Calculated properties

Calculations on Ge-site As in Zr3TiVGe3 (P-31m) (1 in every 12 substituted) with DFT (r2SCAN) yield a lattice constant a of 7.827 Å, a unit-cell parameter c of 5.319 Å, a ⟨d_NN⟩ (dopant site, 11-fold coordination) of 2.835 Å and a lattice volume change on a per-atom basis of -0.116 %.
Calculations on Li2CdGeSe3Te (Cm) with hybrid DFT (HSE06) yield a lattice constant a of 8.457 Å, a b-axis lattice constant of 8.302 Å, a unit-cell parameter c of 7.232 Å, a calculated density of 4.487 g/cc, an average nearest-neighbor distance ⟨d_NN⟩ of 2.471 Å and an average distance d_avg from Li to the 4 nearest atoms of 2.577 Å.
Calculations on Al-site Be in Cr3Si-type triniobium aluminide (1 in every 8 substituted) with DFT (r2SCAN) yield a lattice constant a of 5.166 Å, a ⟨d_NN⟩ (dopant site, 12-fold coordination) of 2.835 Å and a lattice volume change on a per-atom basis of -0.942 %.
Calculations on Ba-site Ac in Ba2LaTaO6 (R-3) (1 in every 8 substituted) with DFT (r2SCAN) yield a lattice constant a of 6.165 Å, a unit-cell parameter c of 14.71 Å, a ⟨d_NN⟩ (dopant site, 3-fold coordination) of 2.565 Å and a lattice volume change on a per-atom basis of -0.329 %.
Calculations on Al-site Ge in SrAl2Se4 (Cccm) (1 in every 16 substituted) with DFT (r2SCAN) yield a lattice constant a of 6.252 Å, a b-axis lattice constant of 11.03 Å, a unit-cell parameter c of 11.06 Å, a ⟨d_NN⟩ (dopant site, 4-fold coordination) of 2.529 Å and a lattice volume change on a per-atom basis of 0.421 %.
With DFT (r2SCAN), we obtain for SrBiAs (Cmcm) a lattice constant a of 4.528 Å, a b-axis lattice constant of 18.49 Å, a unit-cell parameter c of 4.410 Å, a calculated density of 6.684 g/cc, an average nearest-neighbor distance ⟨d_NN⟩ of 3.016 Å and a shortest interatomic contact of 2.569 Å.
With DFT (r2SCAN), we obtain for YCu2Ga2 (I4/mmm) a lattice constant a of 4.137 Å and a unit-cell parameter c of 9.870 Å.
Calculations on Ca2AlGeP (P21/m) with DFT (r2SCAN) yield a lattice constant a of 6.619 Å, a b-axis lattice constant of 4.223 Å, a unit-cell parameter c of 8.526 Å and a β angle of the conventional unit cell of 94.50 deg.